Relaxed structures from a DFT study of RhCl(CO)2 adsorbed on Si-terminated MnP-type RhSi(011) (axes b < a < c) precovered with 7.6 CH3 per nm²

They can include metastable forms and reference structures, such as a clean host or a free molecule. Learned potentials proposed many of the starting structures, and made any amorphous part.

A slab (C14ClH36O2Rh49Si48), relaxed in rev-vdW-DF2 with the first 48 atoms held:
150
Lattice="13.2151 0 0 -5.5688 11.9845 0 0 0 27.5" pbc="T T F"
Si 12.645 1.027 6
Si 5.431 1.414 6
Si 7.949 4.023 6
Si 0.735 4.41 6
Si 3.253 7.019 6
Si 9.255 7.406 6
Si -1.443 10.016 6
Si 4.559 10.403 6
Rh 10.353 0.718 6.726
Rh 1.421 2.201 6.726
Rh 5.657 3.714 6.726
Rh 9.94 5.197 6.726
Rh 0.961 6.71 6.726
Rh 5.244 8.194 6.726
Rh -3.735 9.707 6.726
Rh 0.548 11.19 6.726
Rh 3.475 0.243 6.992
Rh 7.711 1.756 6.992
Rh -1.221 3.239 6.992
Rh 3.015 4.752 6.992
Rh 7.298 6.235 6.992
Rh -1.681 7.748 6.992
Rh 2.602 9.231 6.992
Rh 6.838 10.744 6.992
Si 3.701 2.543 7.718
Si 9.702 2.93 7.718
Si -0.995 5.539 7.718
Si 5.006 5.926 7.718
Si 7.524 8.535 7.718
Si 0.31 8.922 7.718
Si 2.828 11.531 7.718
Si -4.386 11.918 7.718
Si 0.161 2.173 8.795
Si 6.162 2.559 8.795
Si 8.68 5.169 8.795
Si 1.466 5.556 8.795
Si 3.984 8.165 8.795
Si -3.23 8.552 8.795
Si -0.712 11.161 8.795
Si 5.289 11.548 8.795
Rh 6.848 0.35 9.521
Rh 11.084 1.863 9.521
Rh 2.152 3.346 9.521
Rh 6.388 4.859 9.521
Rh -2.544 6.343 9.521
Rh 1.692 7.856 9.521
Rh 5.975 9.339 9.521
Rh -3.004 10.852 9.521
Rh -0.457 4.391 9.708
Rh 3.735 5.917 9.738
Rh 8.054 7.378 9.718
Rh 3.344 10.367 9.736
Rh 7.559 11.909 9.701
Rh 4.241 1.415 9.814
Rh 8.462 2.964 9.772
Rh -0.959 8.907 9.768
Si 9.11 0.724 10.444
Si 1.952 1.063 10.475
Si 4.413 3.742 10.485
Si 10.493 4.082 10.469
Si -0.294 6.705 10.498
Si 5.766 7.067 10.462
Si 8.256 9.693 10.464
Si 1.062 10.06 10.507
Si 9.39 6.317 11.568
Si 2.218 6.803 11.642
Si -2.465 9.777 11.632
Si 5.653 0.398 11.688
Si 11.655 0.779 11.689
Si 0.938 3.369 11.676
Si 6.886 3.737 11.672
Si 4.804 9.365 11.657
Rh -1.403 3.134 12.148
Rh 6.839 10.527 12.137
Rh 7.707 1.509 12.18
Rh 7.078 6.09 12.182
Rh 2.909 4.595 12.292
Rh -1.82 7.557 12.321
Rh 2.49 9.072 12.329
Rh 4.131 11.537 12.341
Rh 3.352 0.013 12.376
Rh 0.701 1.088 12.385
Rh 0.274 5.594 12.432
Rh 4.499 7.119 12.394
Rh 4.953 2.53 12.49
Rh 9.092 3.994 12.5
Rh 8.823 8.572 12.489
Rh -0.17 10.108 12.481
Si 9.957 1.816 13.301
Si 2.666 2.251 13.329
Si 5.175 4.941 13.316
Si 0.452 7.907 13.33
Si 6.547 8.278 13.315
Si -4.309 10.905 13.349
Si 1.896 11.291 13.287
Si -1.697 4.955 13.655
Rh 9.556 6.225 13.997
C -2.751 8.063 14.13
C 2.282 5.139 14.281
C 3.267 8.735 14.313
H -0.839 10.436 14.346
C -1.498 11.353 14.296
H 2.438 6.205 14.445
C 5.66 2.288 14.512
C 8.731 4.452 14.455
H 1.223 4.897 14.494
H 3.701 7.726 14.463
H 4.061 9.461 14.512
H 6.008 1.261 14.581
H 4.633 0.192 14.731
H 6.484 2.942 14.791
H 2.883 4.59 15.005
O -2.468 8.776 15.028
H 2.469 8.849 15.046
H -2.311 11.06 14.961
C 10.396 1.439 15.116
C 2.33 2.205 15.204
H 4.815 2.434 15.192
C 5.296 5.192 15.2
C 0.395 7.836 15.236
C 6.363 8.515 15.186
C -4.634 10.973 15.223
C 1.915 11.465 15.189
H 10.223 0.375 15.331
H 11.465 1.65 15.27
H 7.515 11.236 15.322
H 1.25 2.288 15.402
O 8.329 3.848 15.382
H 6.118 9.561 15.414
H 7.606 0.533 15.477
H -0.42 3.815 15.497
C -1.24 4.548 15.466
H 6.335 5.42 15.482
H 4.685 6.07 15.453
H -0.581 7.44 15.538
H 2.667 1.228 15.568
H 5.597 7.869 15.628
H 2.777 10.915 15.591
H 1.175 7.197 15.671
H 7.326 8.262 15.656
H 0.484 8.841 15.675
H -4.468 9.998 15.7
H 1.007 11.072 15.669
H 9.808 2.038 15.825
H 2.844 2.967 15.802
H 4.948 4.353 15.814
H -4.055 11.73 15.762
H 11.095 4.135 15.979
H -0.944 5.455 16.01
Cl 9.138 6.619 16.32

A slab (C14ClH36O2Rh49Si48), relaxed in rev-vdW-DF2 with the first 48 atoms held:
150
Lattice="13.2151 0 0 -5.5688 11.9845 0 0 0 27.5" pbc="T T F"
Si 12.645 1.027 6
Si 5.431 1.414 6
Si 7.949 4.023 6
Si 0.735 4.41 6
Si 3.253 7.019 6
Si 9.255 7.406 6
Si -1.443 10.016 6
Si 4.559 10.403 6
Rh 10.353 0.718 6.726
Rh 1.421 2.201 6.726
Rh 5.657 3.714 6.726
Rh 9.94 5.197 6.726
Rh 0.961 6.71 6.726
Rh 5.244 8.194 6.726
Rh -3.735 9.707 6.726
Rh 0.548 11.19 6.726
Rh 3.475 0.243 6.992
Rh 7.711 1.756 6.992
Rh -1.221 3.239 6.992
Rh 3.015 4.752 6.992
Rh 7.298 6.235 6.992
Rh -1.681 7.748 6.992
Rh 2.602 9.231 6.992
Rh 6.838 10.744 6.992
Si 3.701 2.543 7.718
Si 9.702 2.93 7.718
Si -0.995 5.539 7.718
Si 5.006 5.926 7.718
Si 7.524 8.535 7.718
Si 0.31 8.922 7.718
Si 2.828 11.531 7.718
Si -4.386 11.918 7.718
Si 0.161 2.173 8.795
Si 6.162 2.559 8.795
Si 8.68 5.169 8.795
Si 1.466 5.556 8.795
Si 3.984 8.165 8.795
Si -3.23 8.552 8.795
Si -0.712 11.161 8.795
Si 5.289 11.548 8.795
Rh 6.848 0.35 9.521
Rh 11.084 1.863 9.521
Rh 2.152 3.346 9.521
Rh 6.388 4.859 9.521
Rh -2.544 6.343 9.521
Rh 1.692 7.856 9.521
Rh 5.975 9.339 9.521
Rh -3.004 10.852 9.521
Rh 3.746 5.919 9.714
Rh -0.956 8.918 9.708
Rh 7.554 11.901 9.72
Rh 4.229 1.39 9.766
Rh 8.439 2.939 9.761
Rh -0.439 4.437 9.777
Rh 8.035 7.385 9.82
Rh 3.362 10.401 9.808
Si 9.114 0.744 10.472
Si 1.948 1.067 10.459
Si 4.423 3.712 10.477
Si 10.49 4.061 10.473
Si -0.259 6.744 10.475
Si 5.76 7.026 10.548
Si 8.242 9.717 10.515
Si 1.07 10.052 10.49
Si 9.414 6.429 11.539
Si 5.656 0.385 11.63
Si 6.894 3.847 11.645
Si 2.235 6.741 11.647
Si -2.448 9.756 11.622
Si 11.636 0.794 11.653
Si 0.954 3.363 11.695
Si 4.785 9.355 11.651
Rh -1.688 7.569 12.137
Rh -1.404 3.087 12.196
Rh 3 4.533 12.17
Rh 6.813 10.551 12.221
Rh 3.356 0.038 12.318
Rh 7.615 1.597 12.277
Rh 2.482 8.995 12.346
Rh 0.693 1.102 12.376
Rh 9.167 4.104 12.386
Rh -0.146 10.124 12.444
Rh 4.992 2.576 12.452
Rh 0.321 5.495 12.504
Rh 4.527 7.113 12.506
Rh 4.145 11.52 12.452
Rh 7.143 6.047 12.633
Rh 8.834 8.647 12.617
Si 9.876 1.937 13.285
Si 2.706 2.258 13.283
Si 0.392 7.904 13.325
Si -4.261 10.984 13.337
Si 1.897 11.229 13.323
Si 5.063 4.899 13.387
Si -1.825 5.068 13.382
Si 6.533 8.297 13.407
Rh 9.569 6.421 13.875
C 6.77 2.13 14.211
H 5.647 2.088 14.341
H 3.74 7.335 14.346
C 3.235 8.348 14.268
H -0.961 10.44 14.333
H 6.071 10.685 14.324
C -1.459 11.441 14.262
C 5.239 11.405 14.322
H 7.093 3.129 14.505
C 1.061 5.2 14.512
C 7.858 5.615 14.506
C -3.443 8.292 14.485
H 4.817 0.216 14.599
H 11.233 0.358 14.684
H 1.033 4.123 14.68
H 2.076 5.585 14.656
H 3.932 9.094 14.652
H 7.129 1.414 14.951
H 2.411 8.228 14.974
H 4.48 11.023 15.019
H -2.268 11.35 14.987
H 0.22 0.166 15.211
C 9.839 2.163 15.173
C 2.512 2.272 15.18
H 0.376 5.682 15.209
C 0.14 8.047 15.216
C 1.817 11.182 15.232
C -4.679 11.276 15.183
C 4.811 4.841 15.274
C 6.364 8.361 15.312
H 9.265 3.072 15.403
H -0.844 7.613 15.442
O -3.053 8.896 15.422
H 1.479 2.051 15.478
H 3.734 4.959 15.455
H 0.113 9.105 15.503
H 3.162 1.492 15.602
H 10.855 2.317 15.562
H 2.801 3.229 15.624
Cl -2.11 5.225 15.594
O 7.575 5.151 15.557
H 2.052 10.161 15.555
H 7.989 10.415 15.584
H 0.83 11.44 15.638
H 9.382 1.318 15.703
H 5.136 3.892 15.721
H 5.698 7.558 15.655
H 7.358 8.179 15.746
H 5.98 9.304 15.72
H 2.558 11.848 15.694
H 5.34 5.648 15.792
H 0.877 7.538 15.851
H -3.837 11.477 15.854

A slab (C14ClH36O2Rh49Si48), relaxed in rev-vdW-DF2 with the first 48 atoms held:
150
Lattice="13.2151 0 0 -5.5688 11.9845 0 0 0 27.5" pbc="T T F"
Si 12.645 1.027 6
Si 5.431 1.414 6
Si 7.949 4.023 6
Si 0.735 4.41 6
Si 3.253 7.019 6
Si 9.255 7.406 6
Si -1.443 10.016 6
Si 4.559 10.403 6
Rh 10.353 0.718 6.726
Rh 1.421 2.201 6.726
Rh 5.657 3.714 6.726
Rh 9.94 5.197 6.726
Rh 0.961 6.71 6.726
Rh 5.244 8.194 6.726
Rh -3.735 9.707 6.726
Rh 0.548 11.19 6.726
Rh 3.475 0.243 6.992
Rh 7.711 1.756 6.992
Rh -1.221 3.239 6.992
Rh 3.015 4.752 6.992
Rh 7.298 6.235 6.992
Rh -1.681 7.748 6.992
Rh 2.602 9.231 6.992
Rh 6.838 10.744 6.992
Si 3.701 2.543 7.718
Si 9.702 2.93 7.718
Si -0.995 5.539 7.718
Si 5.006 5.926 7.718
Si 7.524 8.535 7.718
Si 0.31 8.922 7.718
Si 2.828 11.531 7.718
Si -4.386 11.918 7.718
Si 0.161 2.173 8.795
Si 6.162 2.559 8.795
Si 8.68 5.169 8.795
Si 1.466 5.556 8.795
Si 3.984 8.165 8.795
Si -3.23 8.552 8.795
Si -0.712 11.161 8.795
Si 5.289 11.548 8.795
Rh 6.848 0.35 9.521
Rh 11.084 1.863 9.521
Rh 2.152 3.346 9.521
Rh 6.388 4.859 9.521
Rh -2.544 6.343 9.521
Rh 1.692 7.856 9.521
Rh 5.975 9.339 9.521
Rh -3.004 10.852 9.521
Rh -0.453 4.398 9.716
Rh 3.732 5.913 9.723
Rh 8.057 7.375 9.71
Rh 7.554 11.901 9.71
Rh 4.242 1.413 9.809
Rh 8.46 2.971 9.776
Rh -0.954 8.91 9.789
Rh 3.385 10.421 9.75
Si 5.778 7.058 10.447
Si 9.116 0.755 10.453
Si 1.946 1.062 10.478
Si 4.416 3.738 10.483
Si 10.5 4.087 10.463
Si -0.291 6.704 10.512
Si 8.241 9.689 10.482
Si 1.081 10.063 10.486
Si 9.419 6.352 11.585
Si 5.658 0.38 11.687
Si 11.624 0.777 11.694
Si 0.93 3.359 11.678
Si 6.876 3.709 11.673
Si 2.233 6.822 11.651
Si 4.775 9.328 11.684
Si -2.485 9.749 11.65
Rh 7.723 1.489 12.193
Rh -1.411 3.134 12.161
Rh 7.09 6.069 12.165
Rh 2.432 9.137 12.185
Rh 6.812 10.512 12.165
Rh 3.332 0.008 12.338
Rh 2.912 4.581 12.273
Rh 0.676 1.07 12.386
Rh 0.303 5.594 12.443
Rh 4.496 7.077 12.362
Rh -1.78 7.561 12.4
Rh 4.14 11.464 12.436
Rh 4.948 2.497 12.491
Rh 9.083 4.026 12.459
Rh 8.793 8.573 12.47
Rh -0.199 10.104 12.454
Si 9.932 1.867 13.318
Si 2.653 2.241 13.306
Si 5.172 4.899 13.303
Si 0.576 7.944 13.305
Si 6.517 8.188 13.308
Si -4.301 10.876 13.342
Si 1.901 11.246 13.325
Si -1.659 4.951 13.669
Rh 9.604 6.227 14.013
C -1.568 11.21 14.234
C 2.302 5.159 14.257
C -2.383 7.818 14.326
H -0.671 10.514 14.285
C 8.622 4.506 14.385
H 1.209 5.053 14.434
H 2.582 6.197 14.449
C 4.799 10.951 14.414
C 5.606 2.153 14.52
H 5.874 1.101 14.585
H 4.518 9.91 14.574
H 5.881 11.07 14.553
H 4.299 0.095 14.825
H 6.469 2.753 14.81
H -2.308 10.622 14.771
H 2.789 4.519 14.991
H 4.277 11.592 15.119
C 10.311 1.874 15.177
C 2.227 2.212 15.16
H 4.767 2.354 15.194
C 5.242 5.121 15.186
C 0.924 7.977 15.178
C 6.238 8.272 15.18
C -4.53 10.812 15.238
C 1.771 11.315 15.229
H 1.181 2.521 15.306
O 8.155 3.917 15.29
H 1.996 8.181 15.328
O -2.045 8.456 15.256
H 11.246 1.325 15.366
H 4.68 6.034 15.429
H 5.182 8.109 15.436
H 2.319 1.177 15.51
H 10.449 2.904 15.512
C -1.154 4.784 15.508
H 6.275 5.267 15.524
H 7.668 11.172 15.46
H 7.722 0.288 15.612
H 6.846 7.477 15.634
H 0.351 8.788 15.646
H 6.559 9.226 15.611
H -4.449 9.772 15.591
H 2.386 10.504 15.643
H 0.75 11.186 15.605
H -0.413 3.983 15.65
H 0.676 7.042 15.694
H 9.51 1.44 15.79
H 2.861 2.834 15.807
H 4.808 4.291 15.755
H -0.726 5.743 15.835
H -3.829 11.421 15.821
H -2.027 4.607 16.15
Cl 9.042 6.634 16.303

A slab (C14ClH36O2Rh49Si48), relaxed in rev-vdW-DF2 with the first 48 atoms held:
150
Lattice="13.2151 0 0 -5.5688 11.9845 0 0 0 27.5" pbc="T T F"
Si 12.645 1.027 6
Si 5.431 1.414 6
Si 7.949 4.023 6
Si 0.735 4.41 6
Si 3.253 7.019 6
Si 9.255 7.406 6
Si -1.443 10.016 6
Si 4.559 10.403 6
Rh 10.353 0.718 6.726
Rh 1.421 2.201 6.726
Rh 5.657 3.714 6.726
Rh 9.94 5.197 6.726
Rh 0.961 6.71 6.726
Rh 5.244 8.194 6.726
Rh -3.735 9.707 6.726
Rh 0.548 11.19 6.726
Rh 3.475 0.243 6.992
Rh 7.711 1.756 6.992
Rh -1.221 3.239 6.992
Rh 3.015 4.752 6.992
Rh 7.298 6.235 6.992
Rh -1.681 7.748 6.992
Rh 2.602 9.231 6.992
Rh 6.838 10.744 6.992
Si 3.701 2.543 7.718
Si 9.702 2.93 7.718
Si -0.995 5.539 7.718
Si 5.006 5.926 7.718
Si 7.524 8.535 7.718
Si 0.31 8.922 7.718
Si 2.828 11.531 7.718
Si -4.386 11.918 7.718
Si 0.161 2.173 8.795
Si 6.162 2.559 8.795
Si 8.68 5.169 8.795
Si 1.466 5.556 8.795
Si 3.984 8.165 8.795
Si -3.23 8.552 8.795
Si -0.712 11.161 8.795
Si 5.289 11.548 8.795
Rh 6.848 0.35 9.521
Rh 11.084 1.863 9.521
Rh 2.152 3.346 9.521
Rh 6.388 4.859 9.521
Rh -2.544 6.343 9.521
Rh 1.692 7.856 9.521
Rh 5.975 9.339 9.521
Rh -3.004 10.852 9.521
Rh 4.226 1.383 9.741
Rh 8.428 2.933 9.705
Rh -0.464 4.383 9.695
Rh 3.738 5.932 9.696
Rh 3.349 10.369 9.74
Rh 7.556 11.913 9.697
Rh 8.047 7.381 9.767
Rh -0.959 8.912 9.751
Si 4.413 3.722 10.447
Si 9.098 0.734 10.453
Si 1.949 1.076 10.462
Si 10.45 4.073 10.462
Si -0.285 6.716 10.466
Si 5.762 7.062 10.5
Si 8.242 9.706 10.47
Si 1.07 10.061 10.489
Si 5.674 0.424 11.676
Si 11.638 0.798 11.693
Si 0.946 3.418 11.678
Si 6.925 3.791 11.707
Si 9.482 6.374 11.664
Si 2.243 6.806 11.693
Si 4.813 9.379 11.677
Si -2.439 9.824 11.663
Rh -1.377 3.14 12.132
Rh 2.989 4.591 12.134
Rh 7.715 1.585 12.199
Rh 6.834 10.568 12.165
Rh 3.367 0.122 12.344
Rh -1.787 7.595 12.33
Rh 2.512 9.094 12.349
Rh 0.689 1.125 12.37
Rh 4.957 2.606 12.398
Rh 9.222 4.101 12.43
Rh 0.268 5.596 12.38
Rh 7.198 6.075 12.351
Rh 4.537 7.11 12.444
Rh 8.831 8.608 12.438
Rh -0.148 10.11 12.44
Rh 4.118 11.569 12.362
Si 1.849 11.346 13.234
Si 9.934 1.895 13.268
Si 2.631 2.378 13.252
Si 5.128 4.899 13.31
Si -1.946 5.206 13.304
Si 0.507 7.872 13.305
Si 6.555 8.323 13.289
Si -4.255 10.962 13.302
C -2.534 8.171 14.279
C 7.918 5.649 14.353
H -3.649 8.216 14.403
C 3.242 8.857 14.364
C -1.515 11.982 14.373
H 4.812 0.776 14.538
H 8.104 4.57 14.535
H 4.087 9.534 14.528
H 8.837 6.203 14.564
H 3.576 7.82 14.567
H -2.143 9.153 14.562
H -1.052 11.003 14.592
H -2.206 7.432 15.011
H 3.243 0.143 15.089
C 10.389 1.588 15.096
C 2.26 2.638 15.103
H 7.154 5.958 15.07
H 2.448 9.086 15.077
H 6.702 0.513 15.193
H 1.943 3.685 15.234
C 5.047 4.75 15.203
C -1.964 4.951 15.2
C 0.596 7.552 15.176
C 6.411 8.461 15.187
C -4.385 10.953 15.201
C 1.718 11.542 15.17
H 10.337 0.511 15.325
H 11.424 1.919 15.272
H 1.437 1.993 15.441
H -1.049 4.387 15.446
H 1.553 7.076 15.435
H 10.389 4.327 15.472
H 4.01 4.5 15.46
H -0.204 6.858 15.456
H 6.062 9.464 15.47
H 7.837 10.571 15.462
H 5.699 3.948 15.578
H 5.702 7.73 15.599
H 1.19 10.678 15.59
H 2.725 11.663 15.589
H -4.311 11.976 15.598
H 3.138 2.452 15.74
H 5.309 5.682 15.725
H 7.393 8.297 15.655
H -3.626 10.337 15.705
H 9.73 2.131 15.788
H -1.992 5.846 15.833
H 0.477 8.463 15.784
C 7.197 2.109 17.111
O 7.796 3.097 17.113
Rh 6.21 0.547 17.199
Cl -0.569 10.556 17.429
C 5.378 1.145 18.711
O 4.844 1.522 19.656

A slab (C14ClH36O2Rh49Si48), relaxed in rev-vdW-DF2 with the first 48 atoms held:
150
Lattice="13.2151 0 0 -5.5688 11.9845 0 0 0 27.5" pbc="T T F"
Si 12.645 1.027 6
Si 5.431 1.414 6
Si 7.949 4.023 6
Si 0.735 4.41 6
Si 3.253 7.02 6
Si 9.254 7.406 6
Si -1.443 10.016 6
Si 4.558 10.403 6
Rh 10.353 0.718 6.726
Rh 1.421 2.201 6.726
Rh 5.657 3.714 6.726
Rh 9.94 5.197 6.726
Rh 0.961 6.71 6.726
Rh 5.244 8.194 6.726
Rh -3.735 9.706 6.726
Rh 0.548 11.19 6.726
Rh 3.475 0.243 6.992
Rh 7.711 1.756 6.992
Rh -1.221 3.239 6.992
Rh 3.015 4.752 6.992
Rh 7.298 6.235 6.992
Rh -1.681 7.748 6.992
Rh 2.602 9.231 6.992
Rh 6.838 10.744 6.992
Si 3.701 2.543 7.718
Si 9.702 2.93 7.718
Si -0.995 5.539 7.718
Si 5.006 5.926 7.718
Si 7.524 8.535 7.718
Si 0.31 8.922 7.718
Si 2.828 11.531 7.718
Si -4.386 11.918 7.718
Si 0.161 2.173 8.795
Si 6.162 2.559 8.795
Si 8.68 5.169 8.795
Si 1.466 5.556 8.795
Si 3.984 8.165 8.795
Si -3.23 8.552 8.795
Si -0.712 11.161 8.795
Si 5.289 11.548 8.795
Rh 6.848 0.35 9.521
Rh 11.084 1.863 9.521
Rh 2.152 3.346 9.521
Rh 6.388 4.86 9.521
Rh -2.544 6.343 9.521
Rh 1.692 7.856 9.521
Rh 5.975 9.339 9.521
Rh -3.004 10.852 9.521
Rh 4.227 1.383 9.741
Rh 8.428 2.933 9.705
Rh -0.464 4.384 9.695
Rh 3.738 5.931 9.696
Rh 3.35 10.37 9.739
Rh 7.556 11.913 9.697
Rh 8.048 7.382 9.768
Rh -0.96 8.911 9.753
Si 4.414 3.722 10.447
Si 9.099 0.733 10.455
Si 1.949 1.076 10.462
Si 10.45 4.073 10.461
Si -0.286 6.715 10.47
Si 5.761 7.062 10.499
Si 8.243 9.707 10.472
Si 1.07 10.062 10.486
Si 5.673 0.426 11.676
Si 11.638 0.798 11.695
Si 0.947 3.42 11.678
Si 6.925 3.791 11.706
Si 9.48 6.372 11.662
Si 2.244 6.808 11.694
Si 4.815 9.382 11.676
Si -2.44 9.823 11.666
Rh -1.375 3.139 12.129
Rh 2.989 4.592 12.134
Rh 7.715 1.585 12.2
Rh 6.836 10.569 12.167
Rh 3.366 0.123 12.341
Rh 7.194 6.074 12.349
Rh -1.789 7.589 12.336
Rh 2.515 9.097 12.342
Rh 0.689 1.125 12.37
Rh 4.958 2.608 12.399
Rh 9.224 4.101 12.43
Rh 0.272 5.599 12.386
Rh 4.537 7.112 12.443
Rh 8.833 8.606 12.442
Rh -0.152 10.108 12.435
Rh 4.12 11.571 12.367
Si 1.846 11.344 13.231
Si 9.93 1.896 13.274
Si 2.63 2.378 13.252
Si 5.125 4.9 13.31
Si -1.941 5.2 13.304
Si 0.508 7.882 13.304
Si 6.556 8.325 13.29
Si -4.252 10.963 13.303
C -2.566 8.109 14.29
C 7.895 5.652 14.355
H -3.678 8.248 14.384
C 3.253 8.864 14.354
C -1.524 11.982 14.374
H 4.82 0.759 14.536
H 8.089 4.575 14.535
H 4.104 9.535 14.512
H 8.807 6.216 14.564
H 3.58 7.825 14.562
H -2.11 9.045 14.63
H -1.086 10.993 14.601
H -2.337 7.313 15.003
H 3.236 0.168 15.085
C 10.379 1.611 15.106
C 2.248 2.638 15.101
H 7.128 5.957 15.07
H 2.465 9.102 15.07
H 6.703 0.506 15.191
H 11.473 1.678 15.207
H 1.913 3.68 15.226
C 5.029 4.754 15.205
C -1.959 4.935 15.196
C 0.603 7.606 15.18
C 6.408 8.462 15.188
C -4.368 10.939 15.202
C 1.688 11.517 15.165
H 10.073 0.609 15.439
H 1.433 1.982 15.437
H -1.325 4.051 15.367
H 3.986 4.515 15.45
H 1.534 7.084 15.445
H -0.233 6.971 15.486
H 6.071 9.469 15.471
H 7.867 10.528 15.47
H 5.667 3.943 15.586
H 10.244 4.701 15.555
H 5.688 7.739 15.598
H 1.121 10.668 15.563
H 2.689 11.594 15.608
H -4.316 11.96 15.606
H 3.125 2.469 15.745
H 5.296 5.682 15.73
H 7.387 8.284 15.658
H -3.588 10.34 15.694
H 9.924 2.361 15.768
H -1.562 5.751 15.813
H 0.539 8.536 15.768
C 7.226 2.102 17.08
O 7.839 3.08 17.069
Rh 6.217 0.555 17.194
Cl -0.582 10.581 17.459
C 5.405 1.176 18.707
O 4.88 1.567 19.651

A slab (C14ClH36O2Rh49Si48), relaxed in rev-vdW-DF2 with the first 48 atoms held:
150
Lattice="13.2151 0 0 -5.5688 11.9845 0 0 0 27.5" pbc="T T F"
Si 12.645 1.027 6
Si 5.431 1.414 6
Si 7.949 4.023 6
Si 0.735 4.41 6
Si 3.253 7.019 6
Si 9.255 7.406 6
Si -1.443 10.016 6
Si 4.559 10.403 6
Rh 10.353 0.718 6.726
Rh 1.421 2.201 6.726
Rh 5.657 3.714 6.726
Rh 9.94 5.197 6.726
Rh 0.961 6.71 6.726
Rh 5.244 8.194 6.726
Rh -3.735 9.707 6.726
Rh 0.548 11.19 6.726
Rh 3.475 0.243 6.992
Rh 7.711 1.756 6.992
Rh -1.221 3.239 6.992
Rh 3.015 4.752 6.992
Rh 7.298 6.235 6.992
Rh -1.681 7.748 6.992
Rh 2.602 9.231 6.992
Rh 6.838 10.744 6.992
Si 3.701 2.543 7.718
Si 9.702 2.93 7.718
Si -0.995 5.539 7.718
Si 5.006 5.926 7.718
Si 7.524 8.535 7.718
Si 0.31 8.922 7.718
Si 2.828 11.531 7.718
Si -4.386 11.918 7.718
Si 0.161 2.173 8.795
Si 6.162 2.559 8.795
Si 8.68 5.169 8.795
Si 1.466 5.556 8.795
Si 3.984 8.165 8.795
Si -3.23 8.552 8.795
Si -0.712 11.161 8.795
Si 5.289 11.548 8.795
Rh 6.848 0.35 9.521
Rh 11.084 1.863 9.521
Rh 2.152 3.346 9.521
Rh 6.388 4.859 9.521
Rh -2.544 6.343 9.521
Rh 1.692 7.856 9.521
Rh 5.975 9.339 9.521
Rh -3.004 10.852 9.521
Rh 4.227 1.382 9.743
Rh 8.428 2.933 9.703
Rh -0.463 4.385 9.697
Rh 3.738 5.931 9.697
Rh 3.35 10.371 9.737
Rh 7.556 11.914 9.698
Rh 8.047 7.382 9.769
Rh -0.96 8.912 9.754
Si 4.412 3.723 10.447
Si 9.1 0.732 10.452
Si 1.951 1.075 10.464
Si 10.451 4.071 10.46
Si -0.285 6.714 10.472
Si 5.759 7.062 10.504
Si 8.242 9.708 10.471
Si 1.071 10.065 10.487
Si 5.68 0.423 11.683
Si 11.637 0.799 11.704
Si 0.95 3.425 11.683
Si 6.926 3.795 11.703
Si 9.477 6.375 11.656
Si 2.249 6.808 11.695
Si 4.814 9.382 11.672
Si -2.44 9.825 11.664
Rh -1.373 3.137 12.128
Rh 2.993 4.593 12.14
Rh 7.715 1.591 12.186
Rh 6.834 10.57 12.167
Rh -1.793 7.588 12.33
Rh 2.512 9.097 12.328
Rh 3.373 0.119 12.36
Rh 0.692 1.127 12.371
Rh 4.96 2.607 12.394
Rh 9.227 4.107 12.43
Rh 0.278 5.609 12.395
Rh 7.195 6.076 12.352
Rh 8.832 8.608 12.443
Rh -0.153 10.111 12.431
Rh 4.117 11.573 12.366
Rh 4.538 7.113 12.452
Si 9.916 1.899 13.275
Si 2.64 2.374 13.254
Si 5.133 4.896 13.315
Si -1.935 5.197 13.296
Si 0.502 7.897 13.303
Si 6.556 8.33 13.295
Si -4.255 10.966 13.3
Si 1.846 11.347 13.27
C -2.601 8.076 14.282
C 3.261 8.839 14.335
C 7.901 5.656 14.356
H -3.712 8.232 14.372
C -1.499 11.911 14.392
H 8.104 4.58 14.538
H 4.125 9.493 14.488
H 4.904 0.618 14.558
H 8.81 6.226 14.559
H 3.561 7.793 14.551
H -2.135 9.001 14.64
H -1.139 10.887 14.606
H -2.394 7.264 14.985
H 3.267 0.153 15.096
C 10.261 1.662 15.132
C 2.239 2.637 15.1
H 7.133 5.961 15.07
H 2.483 9.105 15.051
H 1.951 3.691 15.234
C 5.084 4.707 15.209
C -1.896 4.968 15.19
C 0.555 7.741 15.199
C 6.408 8.462 15.195
C -4.392 10.947 15.199
C 1.743 11.572 15.161
H 11.344 1.74 15.317
H -1.537 3.94 15.344
H 7.104 0.646 15.38
H 1.386 2.016 15.411
H 7.807 10.62 15.45
H 9.928 0.671 15.469
H 4.073 4.38 15.477
H 1.393 7.106 15.525
H -0.377 7.289 15.549
H 6.056 9.461 15.486
H 5.8 3.949 15.564
H 5.699 7.726 15.6
H 0.963 10.955 15.629
H 2.708 11.317 15.624
H -4.257 11.955 15.614
H 9.747 2.427 15.736
H 10.331 5.056 15.664
H -1.193 5.638 15.702
H 5.281 5.65 15.74
H 7.39 8.298 15.666
H 0.652 8.719 15.695
H -3.677 10.273 15.691
H 3.093 2.418 15.757
O 3.611 7.046 17.767
C 4.025 7.203 18.833
Rh 4.68 7.473 20.484
Cl 5.004 9.684 20.659
C 4.595 5.636 20.761
O 4.552 4.495 20.918
